| Compound | Symmetry | Case | Theory | Remark | Result |
|---|---|---|---|---|---|
| AgAl3 (101) surface | P4/nmm | slab thickness = 11.3 Å | HLE17 | doubtful | electronic DOS in a window of about ±0.2 eV centered on the Fermi energy 0.385 states/eV per atom |
| Sr3CaAl8 | R3m | point defect Ba_{Sr} (next to 12 Al, 3 Ca and 1 Sr), 1 out of 12 | DFT-HSE06 | - | electronic DOS in a window of about ±0.4 eV centered on the Fermi energy 0.467 states/eV per atom |
| Mg3H4Si2O9 | P31m | ultrathin sheet, 1-layer-thick film | HSE12 | - | calculated lowest direct band-gap energy E_dir 5.241 eV |
| InGaAsSb | P3m1 | (11-20) surface, 6.5 Å film | optB88-vdW | - | conduction band minimum below the vacuum level 4.38 eV |
| Ir2Si (100) surface | Pnma | slab thickness = 13.1 Å | HSEsol | - | calculated bandgap 0.00 eV |
| Ba10Bi4O3 | I4/mmm | point defect In_{Bi} (9-fold site), 1 out of 8 | DFT-r2SCAN | - | substitutional energy 1.46 eV |
| ThRh2B2C | I4/mmm | - | DFT-r2SCAN | - | unit-cell parameter a 3.868 Å; cell length c 10.21 Å |
| CaRhCoP2 (100) surface | I-4m2 | slab thickness = 3.9 Å | optPBE-vdW | doubtful: it includes the strain energy of another functional's geometry | specific surface energy 1.30 J/m2 |
| La2AgCu (110) surface | P4/mmm | slab thickness = 7.9 Å | DFT-PBEsol | - | WF 3.01 eV |
| Na4InBr5 (100) surface | I4/m | slab thickness = 9.6 Å | DFT-PBEsol | - | valence band maximum below the vacuum level 4.78 eV |
| MoAl5 | P6322 | point defect W_{Al} (site 3 of 3), 1 out of 30 | DFT-HSE06 | - | electronic DOS in a window of about ±0.4 eV centered on the Fermi energy 0.221 states/eV per atom |
| B2 VRu | Pm-3m | point defect K_{V}, 1 out of 16 | MS-B86bl | - | substitutional energy 5.90 eV |
| CaAuAl4Ge2 | R-3m | - | MS0 | - | electronic DOS in a window of about ±0.4 eV centered on the Fermi energy 0.180 states/eV per atom |
| MgTiTa (110) surface | P4/nmm | slab thickness = 6.9 Å | DFT-r2SCAN | - | specific surface energy 1.79 J/m2 |
| CaY2Te3 (11-20) surface | P-3m1 | slab thickness = 8.7 Å | SevenNet-0 (machine-learned potential) | - | specific surface energy 0.37 J/m2 |
| BaAlGeF (101) surface | P4/nmm | slab thickness = 3.9 Å | DFT-r2SCAN | - | mean nearest-neighbor separation 2.520 Å; vertical distance between the film's topmost and bottommost nuclei 2.366 Å; shortest interatomic distance d_min 2.480 Å |
| PdNiSn | P21/m | - | PET-OMat-S (machine-learned potential) | without LO-TO splitting | highest optical phonon frequency at Γ 221 1/cm |
| TiAuZn2 (110) surface | F-43m | slab thickness = 11.0 Å | DFT (LDA) | - | electronic DOS in a window of about ±0.2 eV centered on the Fermi energy 0.518 states/eV per atom |
| Rb3TiCl6 | R-3 | - | DFT-PBEsol | - | heat of formation -1.89 eV/atom |
| Co5Te6 | R-3 | (10-11) surface, 16.2 Å film | DFT-PBEsol | - | electronic DOS in a window of about ±0.2 eV centered on the Fermi energy 0.798 states/eV per atom |
| SrZn2Sn2 | P21/m | - | DFT-r2SCAN | - | unit-cell parameter a 4.654 Å; b lattice parameter 4.601 Å; cell length c 11.32 Å; ρ 6.244 g/cc; mean nearest-neighbor separation 2.842 Å; conventional-cell β 90.84 ° |
| Sr2Pb2Sb2O | I4mm | - | DFT-PBEsol | - | volume per atom 28.2 Å3/atom |
| KUF6 (11-20) surface | R-3 | slab thickness = 7.7 Å | LDA+U | - | net spin moment 0.12 μB/atom |
| BaPd2Ga | R-3m | - | DFT-PBEsol | - | C13 33.84 GPa; C33 82.51 GPa; C44 13.95 GPa; ν (Hill average) 0.333; longitudinal acoustic velocity (polycrystalline average) 3.422 km/s; polycrystalline transverse sound velocity 1.712 km/s |